Relaxed structures from a DFT study of Ni(tmeda)Cl2 adsorbed on Al/Ni-terminated NiAl(110) precovered with 5.5 C2H5 per nm²

They can include metastable forms and reference structures, such as a clean host or a free molecule. Learned potentials proposed many of the starting structures, and made any amorphous part.

A slab (Al56C24Cl2H61N2Ni57), relaxed in rev-vdW-DF2 with the first 56 atoms held:
202
Lattice="14.112 0 0 -4.704 11.6418 0 0 0 30" pbc="T T F"
Ni 0 0 6
Ni 7.056 0 6
Al 4.704 0.832 6
Al 11.76 0.832 6
Ni 2.352 1.663 6
Ni 9.408 1.663 6
Al 0 2.495 6
Al 7.056 2.495 6
Ni 4.704 3.326 6
Ni 11.76 3.326 6
Al 2.352 4.158 6
Al 9.408 4.158 6
Ni 0 4.989 6
Ni 7.056 4.989 6
Al -2.352 5.821 6
Al 4.704 5.821 6
Ni 2.352 6.652 6
Ni 9.408 6.652 6
Al 0 7.484 6
Al 7.056 7.484 6
Ni -2.352 8.316 6
Ni 4.704 8.316 6
Al 2.352 9.147 6
Al 9.408 9.147 6
Ni 0 9.979 6
Ni 7.056 9.979 6
Al -2.352 10.81 6
Al 4.704 10.81 6
Ni 3.528 0 8.037
Ni 10.584 0 8.037
Al 1.176 0.832 8.037
Al 8.232 0.832 8.037
Ni 5.88 1.663 8.037
Ni 12.936 1.663 8.037
Al 3.528 2.495 8.037
Al 10.584 2.495 8.037
Ni 1.176 3.326 8.037
Ni 8.232 3.326 8.037
Al -1.176 4.158 8.037
Al 5.88 4.158 8.037
Ni 3.528 4.989 8.037
Ni 10.584 4.989 8.037
Al 1.176 5.821 8.037
Al 8.232 5.821 8.037
Ni -1.176 6.652 8.037
Ni 5.88 6.652 8.037
Al 3.528 7.484 8.037
Al 10.584 7.484 8.037
Ni 1.176 8.316 8.037
Ni 8.232 8.316 8.037
Al -1.176 9.147 8.037
Al 5.88 9.147 8.037
Ni -3.528 9.979 8.037
Ni 3.528 9.979 8.037
Al 1.176 10.81 8.037
Al 8.232 10.81 8.037
Al 7.055 2.478 10.033
Al 2.377 4.148 10.015
Al 9.417 4.133 10.047
Ni -0.024 4.963 10.027
Al -2.34 5.792 10.047
Al 4.73 5.784 10.003
Ni 9.392 6.616 10.049
Ni 2.39 6.657 9.996
Al 9.428 9.114 9.986
Ni 7.04 9.941 10.007
Al -2.332 10.77 10.025
Al 4.736 10.807 10.003
Ni -4.668 11.633 10.027
Al 4.726 0.794 10.081
Al 11.793 0.81 10.112
Ni 2.367 1.664 10.124
Ni 9.498 1.67 10.073
Al -0.005 2.458 10.059
Ni 4.683 3.259 10.117
Ni 7.085 4.998 10.061
Al 7.064 7.449 10.058
Al 0.038 7.469 10.138
Ni -2.27 8.285 10.11
Ni 4.705 8.309 10.058
Al 2.354 9.123 10.082
Ni 2.355 11.59 10.07
Ni 11.755 3.275 10.198
Ni 0.015 9.914 10.259
Ni 8.237 3.323 11.936
Ni 1.218 3.361 11.878
Ni 3.584 4.988 11.905
Ni 10.517 4.967 11.928
Ni 5.836 6.593 11.938
Ni 8.278 8.305 11.904
Ni -3.543 9.914 11.883
Ni 3.619 10.012 11.918
Ni -1.253 11.594 11.906
Al 8.265 0.872 11.977
Ni 5.93 1.67 12.012
Al 1.243 5.778 12.022
Ni -1.174 6.584 12.029
Al 8.264 10.726 12.036
Ni 5.898 11.551 11.996
Ni 12.994 1.625 12.074
Al 5.913 4.135 12.116
Al 10.563 7.462 12.058
Ni 1.337 8.282 12.141
Al 5.947 9.039 12.138
Al 1.178 0.75 12.228
Al -1.148 4.132 12.175
Al 3.546 7.408 12.165
Al 1.245 10.814 12.24
Al 3.522 2.516 12.449
Al 10.59 2.41 12.474
Al 8.23 5.793 12.529
Al -1.179 9.092 12.465
C 5.191 10.171 13.742
H 5.637 1.411 13.826
H 13.178 1.693 13.948
C -1.547 5.251 13.908
H -1.275 6.349 13.918
H 4.084 10.223 13.896
H 5.503 11.246 13.857
C 5.834 0.303 13.98
C 0.13 1.302 13.967
C 2.26 8.045 14.042
H 11.492 5.255 14.174
H 3.355 8.126 14.235
H 0.685 2.172 14.343
H 1.903 9.036 14.365
H 0.176 11.629 14.432
C 10.316 2.539 14.513
C 3.403 2.628 14.51
C 7.858 6.26 14.499
H 6.767 6.434 14.55
C -1.343 9.281 14.514
H 7.909 0.629 14.625
H 9.245 2.775 14.631
H 2.411 3.068 14.709
H 2.109 5.963 14.71
H 8.328 7.248 14.656
H -3.507 9.004 14.686
H -1.357 10.371 14.691
H 8.993 10.938 14.703
H 10.837 3.469 14.787
H 0.315 4.448 14.767
H 3.369 1.599 14.912
H 4.412 4.522 14.932
H 6.897 9.436 14.921
C 0.184 0.172 15.008
C 6.957 0.232 15.021
H 5.498 3.129 15
C -0.75 4.561 15.029
H 0.632 6.921 14.969
C 1.73 6.964 14.983
H 5.492 8.367 14.985
H -0.414 8.902 14.976
C 5.796 9.426 14.955
H -2.579 7.557 15.107
H -3.49 11.453 15.149
H 11.658 0.928 15.222
C 4.469 3.461 15.228
H -1.142 3.558 15.246
C -2.579 8.658 15.169
H 7.818 4.284 15.441
H 2.447 10.843 15.36
C 10.714 1.429 15.489
H 9.941 0.649 15.557
H 9.379 5.106 15.585
C 8.292 5.27 15.578
H 6.716 0.835 15.914
H 5.481 9.902 15.9
H -0.194 0.524 15.983
H -0.819 5.122 15.979
H 2.051 7.161 16.026
H -2.656 8.924 16.239
H 4.362 3.411 16.327
H 10.848 1.841 16.503
H 8.015 5.628 16.587
H 1.506 4.654 16.869
H -0.758 7.088 17.355
H -2.489 6.772 17.634
H 1.695 3.076 17.678
C 1.817 4.158 17.796
H 2.872 4.407 18.01
Cl -0.692 2.289 18.145
Cl 11.025 4.205 18.128
H 1.19 6.538 18.077
C -1.563 7.127 18.099
H -1.685 8.171 18.443
Ni -0.991 4.374 18.619
N 0.962 4.627 18.918
C 1.17 6.092 19.081
N -1.251 6.246 19.254
H 2.147 6.294 19.555
H 10.821 6.128 19.784
C 0.03 6.656 19.889
H 1.167 2.831 19.988
H 0.089 7.757 19.962
C 1.358 3.897 20.148
C -2.338 6.384 20.256
H 2.43 4.069 20.356
H -2.361 7.422 20.634
H 0.039 6.255 20.912
H 0.76 4.236 21.002
H -2.155 5.689 21.086

A slab (Al56C18H45Ni56), relaxed in rev-vdW-DF2 with the first 56 atoms held:
175
Lattice="14.112 0 0 -4.704 11.6418 0 0 0 30" pbc="T T F"
Ni 0 0 6
Ni 7.056 0 6
Al 4.704 0.832 6
Al 11.76 0.832 6
Ni 2.352 1.663 6
Ni 9.408 1.663 6
Al 0 2.495 6
Al 7.056 2.495 6
Ni 4.704 3.326 6
Ni 11.76 3.326 6
Al 2.352 4.158 6
Al 9.408 4.158 6
Ni 0 4.989 6
Ni 7.056 4.989 6
Al -2.352 5.821 6
Al 4.704 5.821 6
Ni 2.352 6.652 6
Ni 9.408 6.652 6
Al 0 7.484 6
Al 7.056 7.484 6
Ni -2.352 8.316 6
Ni 4.704 8.316 6
Al 2.352 9.147 6
Al 9.408 9.147 6
Ni 0 9.979 6
Ni 7.056 9.979 6
Al -2.352 10.81 6
Al 4.704 10.81 6
Ni 3.528 0 8.037
Ni 10.584 0 8.037
Al 1.176 0.832 8.037
Al 8.232 0.832 8.037
Ni 5.88 1.663 8.037
Ni 12.936 1.663 8.037
Al 3.528 2.495 8.037
Al 10.584 2.495 8.037
Ni 1.176 3.326 8.037
Ni 8.232 3.326 8.037
Al -1.176 4.158 8.037
Al 5.88 4.158 8.037
Ni 3.528 4.989 8.037
Ni 10.584 4.989 8.037
Al 1.176 5.821 8.037
Al 8.232 5.821 8.037
Ni -1.176 6.652 8.037
Ni 5.88 6.652 8.037
Al 3.528 7.484 8.037
Al 10.584 7.484 8.037
Ni 1.176 8.316 8.037
Ni 8.232 8.316 8.037
Al -1.176 9.147 8.037
Al 5.88 9.147 8.037
Ni -3.528 9.979 8.037
Ni 3.528 9.979 8.037
Al 1.176 10.81 8.037
Al 8.232 10.81 8.037
Al 4.702 0.799 10.03
Al 0.033 2.484 10.005
Al 7.048 2.46 10.021
Ni 4.685 3.295 9.979
Ni 11.742 3.313 10.027
Al 2.374 4.12 10.017
Ni 0.037 4.994 10.011
Ni 4.697 8.241 10.041
Al 2.399 9.129 10.008
Al 9.462 9.105 10.005
Al 11.759 0.798 10.067
Ni 2.339 1.602 10.127
Al 9.423 4.115 10.063
Ni 7.089 4.972 10.081
Al -2.314 5.804 10.101
Al 4.733 5.774 10.062
Ni 2.382 6.624 10.075
Al 7.081 7.437 10.059
Al 0.034 7.452 10.076
Ni 0.012 9.915 10.073
Ni 7.121 9.963 10.066
Al -2.326 10.776 10.099
Al 4.738 10.769 10.083
Ni 2.433 11.64 10.062
Ni 9.393 1.599 10.175
Ni 9.441 6.604 10.154
Ni -2.283 8.272 10.169
Ni -4.66 11.628 10.181
Ni 5.876 1.608 11.929
Ni 13.009 1.734 11.875
Ni 8.152 3.229 11.905
Ni 1.227 3.308 11.921
Ni 1.297 8.314 11.921
Ni 8.279 8.338 11.903
Ni -3.59 9.948 11.949
Ni 3.609 0.001 12.01
Al -1.111 4.125 12.042
Ni 3.511 4.91 11.962
Ni 10.61 4.962 12.025
Ni 5.876 6.562 12.028
Al 5.912 9.069 12.013
Ni 3.572 9.901 11.995
Al 1.233 10.812 11.977
Al 5.83 4.05 12.08
Ni -1.025 6.618 12.126
Ni 5.842 11.599 12.051
Al 3.566 2.471 12.173
Al 10.63 2.465 12.158
Al 1.198 5.729 12.161
Al 8.205 5.756 12.233
Al 3.596 7.359 12.174
Al 10.677 7.41 12.182
Al -1.067 9.123 12.25
Al 8.184 10.841 12.206
Al 8.209 0.736 12.545
Al 1.182 0.855 12.494
C 10.075 3.566 13.838
C 2.837 8.422 13.806
C 9.88 8.534 13.755
H 8.763 8.581 13.829
H 10.163 9.62 13.849
H -1.266 11.307 13.825
H 10.885 0.074 13.884
H 10.307 4.68 13.855
H 6.241 6.624 13.896
H 1.73 8.463 13.932
H 3.148 9.491 13.922
H 8.973 3.551 13.96
C -0.158 6.395 14.032
C -1.096 10.202 14.018
C 7.241 11.311 14.001
C 7.262 6.152 14.057
H 0.935 6.226 14.22
H 12.479 0.56 14.368
H -0.282 7.429 14.383
H 7.814 6.993 14.505
H -2.041 9.931 14.513
C 1.174 0.817 14.561
H 6.677 1.025 14.604
C 7.781 0.985 14.556
H 1.003 10.5 14.606
H 6.579 4.148 14.693
H -0.703 4.38 14.664
H 8.105 2.008 14.8
H 6.658 9.33 14.769
H 2.214 0.665 14.888
H 1.188 2.965 14.945
H -1.979 5.582 14.919
H -4.089 11.564 14.892
H -0.425 2.247 14.975
H 11.803 2.957 15.048
C -0.894 5.424 14.953
H 3.196 6.575 14.975
C 3.423 7.653 15.014
H 4.52 7.748 15.044
C 10.381 7.833 15.038
C 0.046 10.161 15.038
C 10.708 2.97 15.108
C 7.069 5.048 15.104
H 10.046 6.784 15.076
H -2.632 7.824 15.088
C 7.178 10.246 15.103
C 0.625 2.066 15.246
H 10.378 1.933 15.263
H 0.213 9.149 15.441
H 8.187 9.949 15.427
H 8.034 4.722 15.522
H 3.166 10.65 15.512
H 4.705 11.513 15.522
C 8.321 0.008 15.6
H 6.446 5.399 15.945
H 10.005 8.338 15.945
H -0.163 10.826 15.894
H 10.427 3.546 16.008
H -0.563 5.531 16.003
H 3.025 8.054 15.963
H 6.647 10.614 15.997
H 0.676 1.988 16.348
H 8.11 0.359 16.626
